First-principles data

## HNiOCl (space group P63mc)
SOGGA results
total magnetic moment per atom: 0.5 μB/atom

## Sc3BiTe2 (space group Immm), (001) surface, 18.6 Å film
r2SCAN results
avg. NN distance rNN: 2.925 angstrom
film thickness (nucleus to nucleus): 17.10 angstrom
minimum interatomic distance: 2.824 angstrom

## Mg2ScZn (space group F-43m), neutral v_Sc, 32-atom cell
OFR2 results
DOS within ~0.4 eV of EF: 0.456 states/eV per atom

## Ta3Nb4Mn (space group P4/mmm), (110) facet, 9.1 Å film
PBEsol results
computed band gap: 0.0 eV